DFT results

Formula & Space group & Theory & Result \\
\hline
PbSnHg$_2$P$_4$ & I$\bar{4}$, No. 82 & GGA-PBEsol & elastic constant C44 37.44 GPa; Poisson's ratio (Hill average) 0.308; longitudinal speed of sound in a polycrystal 3.788 km/s; transverse speed of sound in a polycrystal 1.997 km/s; elastic Debye temperature 225.1 K \\
MoNbV$_2$C$_3$ & R3m, No. 160 & SevenNet-l3i5 (machine-learned potential) & elastic constant C44 56.00 GPa; Poisson's ratio (Hill average) 0.360; longitudinal speed of sound in a polycrystal 6.609 km/s; transverse speed of sound in a polycrystal 3.091 km/s; elastic Debye temperature 464.8 K \\
InZrLiCa & F$\bar{4}$3m, No. 216 & HSE & elastic constant C44 44.41 GPa; Poisson's ratio (Hill average) 0.238; longitudinal speed of sound in a polycrystal 4.681 km/s; transverse speed of sound in a polycrystal 2.743 km/s; elastic Debye temperature 314.2 K \\
TiSc$_2$SrO$_6$ & P$\bar{3}$m1, No. 164 & PET-OMAD-S (machine-learned potential) & elastic constant C44 39.92 GPa; Poisson's ratio (Hill average) 0.373; longitudinal speed of sound in a polycrystal 7.038 km/s; transverse speed of sound in a polycrystal 3.167 km/s; elastic Debye temperature 454.8 K \\
Sn$_2$CaTe$_3$ & P$\bar{3}$m1, No. 164 & PET-MAD-S 1.6 (machine-learned potential) & elastic constant C44 36.51 GPa; Poisson's ratio (Hill average) 0.252; longitudinal speed of sound in a polycrystal 3.533 km/s; transverse speed of sound in a polycrystal 2.034 km/s; elastic Debye temperature 210.3 K \\
ordered Zn$_2$BiI$_{0.5}$Br$_{0.5}$ & I$\bar{4}$, No. 82 & PET-OMAD-S (machine-learned potential) & elastic constant C44 11.23 GPa; Poisson's ratio (Hill average) 0.348; longitudinal speed of sound in a polycrystal 2.639 km/s; transverse speed of sound in a polycrystal 1.275 km/s; elastic Debye temperature 136.7 K \\
RuMoW & P4/nmm, No. 129 & SevenNet-l3i5 (machine-learned potential) & elastic constant C44 108.4 GPa; Poisson's ratio (Hill average) 0.377; longitudinal speed of sound in a polycrystal 5.178 km/s; transverse speed of sound in a polycrystal 2.302 km/s; elastic Debye temperature 310.6 K \\
Li2TiTeO6 & R3 & MACE-MPA-0 (machine-learned potential) & elastic constant C44 9.59 GPa; highest zone-centre vibration of the computed cell 656.3 cm⁻¹; Poisson's ratio (Hill average) 0.334; longitudinal speed of sound in a polycrystal 5.070 km/s; transverse speed of sound in a polycrystal 2.530 km/s; elastic Debye temperature 378.4 K \\
InZnTlCl$_6$ & P312, No. 149 & PET-MAD-S 1.6 (machine-learned potential) & elastic constant C44 7.31 GPa; Poisson's ratio (Hill average) 0.330; longitudinal speed of sound in a polycrystal 2.946 km/s; transverse speed of sound in a polycrystal 1.484 km/s; elastic Debye temperature 161.0 K \\
HfZrV2Ge2 & I4mm & MACE-MPA-0 (machine-learned potential) & elastic constant C44 78.60 GPa; Poisson's ratio (Hill average) 0.287 \\
PdHf$_2$ & I4/mmm, No. 139 & GGA-PBEsol & elastic constant C44 79.91 GPa; Poisson's ratio (Hill average) 0.319; longitudinal speed of sound in a polycrystal 4.118 km/s; transverse speed of sound in a polycrystal 2.123 km/s; elastic Debye temperature 266.6 K \\
SnTiHf$_2$C$_4$ & P3m1, No. 156 & PET-MAD-S 1.6 (machine-learned potential) & elastic constant C44 63.47 GPa; Poisson's ratio (Hill average) 0.336; longitudinal speed of sound in a polycrystal 5.175 km/s; transverse speed of sound in a polycrystal 2.573 km/s; elastic Debye temperature 347.8 K \\
PtCo$_2$Ti & P4/mmm, No. 123 & SevenNet-l3i5 (machine-learned potential) & elastic constant C44 86.35 GPa; Poisson's ratio (Hill average) 0.343; longitudinal speed of sound in a polycrystal 5.106 km/s; transverse speed of sound in a polycrystal 2.498 km/s; elastic Debye temperature 354.6 K \\
Ba3As2Sb & P-62m & PET-OMAD-S+D3(BJ) (machine-learned potential) & elastic constant C44 20.96 GPa; Poisson's ratio (Hill average) 0.314; longitudinal speed of sound in a polycrystal 3.242 km/s; transverse speed of sound in a polycrystal 1.689 km/s; elastic Debye temperature 171.4 K \\
RuMoWTa & F$\bar{4}$3m, No. 216 & GGA-PBEsol & elastic constant C44 118.6 GPa; Poisson's ratio (Hill average) 0.316; longitudinal speed of sound in a polycrystal 5.467 km/s; transverse speed of sound in a polycrystal 2.836 km/s; elastic Debye temperature 379.5 K \\
gamma′-Ni$_3$Ti & - & LDA & elastic constant C44 139.2 GPa; Poisson's ratio (Hill average) 0.292; longitudinal speed of sound in a polycrystal 6.746 km/s; transverse speed of sound in a polycrystal 3.656 km/s; elastic Debye temperature 547.7 K \\